Computed values

reaction MoCp2Cl* + Al(CH3)3Cl* → Mo(CH3)Cp2Cl* + Al(CH3)2Cl* on Mo(110) by harmonic transition-state theory on rev-vdW-DF2 (remark: this method missed its lab check on barriers; close to its periodic image, so may depend on the cell's size; the barrier may be far too high, as the path may not begin at the reactant's lowest pose; only an estimate, as no saddle converged) → log10 of the backward rate constant in s⁻¹ (300 °C, per site at unit coverages) -14.8
Si2H6* → SiH3SiH2* + H* on acac-precovered Ru(0001) (1.9 acac/nm²), 1.59 nm² cell, acac: acetylacetonate by harmonic transition-state theory on optB88-vdW//rev-vdW-DF2 (remark: the same calculation in rev-vdW-DF2 missed its lab check on clean surfaces' barriers; an adsorbate has partly split; an adsorbed state may be short-lived) → log10 of the backward rate constant in s⁻¹ (300 °C, per site at unit coverages) 12.1
MoSi2(10-11) surface reaction SiH3F* → SiH2F* + H* (hexagonal crystal structure, Si-terminated slab) by harmonic transition-state theory on r2SCAN+rVV10//rev-vdW-DF2 (remark: the same calculation in rev-vdW-DF2 missed its lab check on barriers; the surface itself rearranges; a pose with a barely broken bond is lower; the saddle is mainly another motion than the bond's breaking) → log10 of the backward rate constant in s⁻¹ (300 °C, per site at unit coverages) 1.6